{"compound": "BaO₁₁Ta₂V₂", "space_group": "R3̄m", "method": "r2SCAN+U", "bulk modulus B0 [GPa]": 95}
{"compound": "La₄Mo₂O₁₁", "space_group": "P4₂/n", "method": "r²SCAN", "bulk modulus B0 [GPa]": 132}
{"compound": "Nb2CoB2", "space_group": "P4/mbm", "method": "r²SCAN", "bulk modulus B0 [GPa]": 255}
{"compound": "AuCTh₃", "space_group": "Cmcm", "method": "r²SCAN", "bulk modulus B0 [GPa]": 86}
{"compound": "CaIn2SnN4", "space_group": "I-42m", "method": "r²SCAN", "bulk modulus B0 [GPa]": 124}
{"compound": "Al₂MgN₄Si", "space_group": "I4̄2m", "method": "r2SCAN+rVV10", "bulk modulus B0 [GPa]": 204}
{"compound": "Fe₃Zn₄", "space_group": "P6₃/m", "method": "r²SCAN", "bulk modulus B0 [GPa]": 126}
{"compound": "chromium(IV) fluoride", "space_group": "C2/c", "method": "r2SCAN+U", "bulk modulus B0 [GPa]": 16}
{"compound": "GePrTi", "space_group": "P4/nmm", "method": "LDA", "bulk modulus B0 [GPa]": 83}
{"compound": "O₁₀Si₃SrY₂", "space_group": "P1̄", "method": "r²SCAN", "bulk modulus B0 [GPa]": 98}
{"compound": "CoPZr", "space_group": "Pnma", "method": "r²SCAN", "bulk modulus B0 [GPa]": 206}
{"compound": "KCo2Se2", "space_group": "I4/mmm", "method": "GGA-PBEsol", "bulk modulus B0 [GPa]": 49}